DFT results

PaAgO3 (#62)
functional: DFT-r2SCAN
formation energy: -2.7 eV per atom

Ta2SrAs2O9 (#166)
functional: DFT-r2SCAN
formation energy: -2.5 eV per atom

MgHf2B3 (P-3m1)
functional: DFT-r2SCAN
formation energy: -0.8 eV per atom

ordered In0.5Ga0.5Te (#62)
functional: r2SCAN+rVV10
formation energy: -0.4 eV per atom

HgBa2Se2 (#132)
functional: r2SCAN+rVV10
formation energy: -1.8 eV per atom

Hf3La4O12 (#2)
functional: DFT-HSE06
formation energy: -3.6 eV per atom

OsSi2P4 (#1)
functional: DFT-r2SCAN
formation energy: -0.3 eV per atom

LaBa2N2 (#166)
functional: DFT-r2SCAN
formation energy: -0.9 eV per atom

Ga6ZnAu2Ti3 (#123)
functional: r2SCAN+rVV10
formation energy: -0.4 eV per atom

LiKO (#129)
functional: r2SCAN+rVV10
formation energy: -1.6 eV per atom

Nb6LiO12 (#14)
functional: r2SCANh
formation energy: -2.7 eV per atom

TlCl (#62)
functional: r2SCAN+rVV10
formation energy: -1.2 eV per atom
measured: TlCl (Pm-3m): formation enthalpy -204.9 kJ/mol, or -1.062 eV/atom (298 K)

Ga8Rh4NiCo3 (#221)
functional: DFT-r2SCAN
formation energy: -0.5 eV per atom

Mn6CuO13 (#2)
functional: r2SCAN+U
formation energy: -1.7 eV per atom

GdSr7Ba15KAs16 (#1)
functional: r2SCANh
formation energy: -1.3 eV per atom

Ti3Co9Si16B2O50 (#1)
functional: r2SCAN+U+rVV10
formation energy: -2.6 eV per atom